formula; symmetry; case; experiment; functional; remark; result
cubic InPd2Y; Fm-3m; -; -; GGA-PBEsol; -; K_0 119 GPa
B33 HfPt; Cmcm; (010) surface; -; r²SCAN+rVV10; -; electron work function 4.16 eV
cubic GaN; -; -; "density = 6.08 g/cm³ (zincblende); GaN (P63mc): cohesive energy = 901 kJ/mol (heats of formation)"; r²SCAN; -; "ρ_calc 6.11 g cm⁻³; decomposition energy ΔE_d (compound minus competing phases) 7 meV atom⁻¹; cohesive energy 4.46 eV atom⁻¹"
orthorhombic Ir2Pr2Li; Immm; -; -; GGA-PBEsol; -; "shear modulus G 29 GPa; Young's modulus (Y) 77 GPa"
(0001)-oriented 2H-NbS2 surface; P63/mmc; -; -; rev-vdW-DF2; -; electron work function 6.29 eV
tetragonal ThBa2S4; I-42d; -; -; HSE; -; computed electronic band gap 2.83 eV
orthorhombic Hg2MgSe3; Imm2; H in an interstitial position (H_i); -; r²SCAN+rVV10; -; "ΔV on adding one H atom 21.6 Å^3; net cell magnetic moment change ΔM for one added H atom 0.00 μ_B"
monoclinic Zn8Ir3; C2/m; -; -; r²SCAN; -; "shear modulus G 61 GPa; Young's modulus (Y) 163 GPa"
Rb4ZrTe4; P42/nmc; gap: HSE06, wavelength: 589, thickness: 500; -; r²SCAN with independent particles and HSE06's gap; -; "spread in the absorption edge across light polarizations 0.04 eV; absorption coefficient at 589 nm 0.00 per μm; theoretical maximum solar cell efficiency for a film 500 nm thick 3.1 %; independent-particle electronic dielectric constant 4.34; Abbe coefficient 6.8"
PuGa3; P63/mmc; -; -; r²SCAN; -; average volume per atom 19.5 A^3/atom
RbCu2TaTe4; Ama2; -; -; HSE; -; "computed minimum direct energy gap 1.88 eV; bandgap calculated with spin–orbit coupling (SOC) 1.77 eV"
triclinic ZnCd3Mg8S12; P1; -; -; r²SCANh; -; computed electronic band gap 3.78 eV
tetragonal Nb2CeSr2N6; I4/mmm; -; -; r²SCAN; -; K_0 149 GPa
Sr3Rh2Sn7; Cmmm; -; -; RPBE; +0.21 eV on another face; ΔE_H (RPBE) -0.21 eV
monoclinic La2SiO5; P21/c; -; -; r²SCAN+U ΔSCF, scaled to measurement; -; estimated E_abs (Ce³⁺, lowest 4f→5d) 3.47 eV
(101)-oriented monoclinic NiTa5 surface; C2/m; non-spin-polarized; -; r²SCAN; -; electron work function 4.59 eV
tetragonal RhLiGe; P4/nmm; -; -; r²SCAN; -; magnetic moment per atom 0.00 μ_B/atom
monoclinic BiNiO5As; P21/c; -; -; r²SCAN+U; -; formation energy per atom -1.45 eV atom⁻¹
AgIn3As2Te2; P-4m2; -; -; HSE06+D3; -; "computed minimum direct energy gap 0.56 eV; bandgap calculated with spin–orbit coupling (SOC) 0.39 eV; ρ_calc 5.99 g cm⁻³; decomposition energy ΔE_d (compound minus competing phases) 10 meV atom⁻¹"
rhombohedral BiGeTe3; R-3; -; -; vdW-DF-cx; -; average volume per atom 32.6 A^3/atom
(102)-oriented orthorhombic IrTiZr surface; Pnma; -; -; r²SCAN; -; electron work function 3.21 eV
Bi3InTa4O16; P1; (10-1) surface; -; r²SCAN; -; surface energy per unit area 0.90 J m⁻²
(0001)-oriented rhombohedral Ni4Ti3Mg surface; R-3m; -; -; PET-MAD; -; machine learning force field (MLFF) energy of nondissociative N2 adsorption at MLFF-relaxed geometries -1.71 eV
MnTiSe4; P2/m; -; -; optB88-vdW; -; "ρ_calc 5.37 g cm⁻³; decomposition energy ΔE_d (compound minus competing phases) 20 meV atom⁻¹; density of states at the Fermi level 0.31 per eV per atom"